DFT results

HSE06 gives tetragonal Ba2MnO2S4U [I4/mmm] (remark: doubtful) a hole mass (harmonic mean over directions) of 0.872 m_e.
N12 gives FeCo5 [P-62m] a density of states within about 0.4 eV of the Fermi level of 1.365 states/eV per atom, a spin polarisation near the Fermi level of -29.58 % and a largest spin moment on one atom of 2.325 μB.
PET-OMat-S (machine-learned potential) gives Y3Zn2Si4 [C2/m] a formation energy of -0.7 eV/atom.
r2SCAN+D3(BJ) predicts that a neutral vacancy on the Zr sublattice (site 1 of 2) in monoclinic O2Zr [C2/m] (in the oxygen-rich limit, using a cell of 36 atoms) has a formation energy of 7.8 eV.